First-principles data

1. In2BiSb (P-4m2): PBEsol+D3 volume 35.1 Å³/atom
2. MnCo7 (Im-3m, no. 229): PBEsol calculated band gap 0.00 eV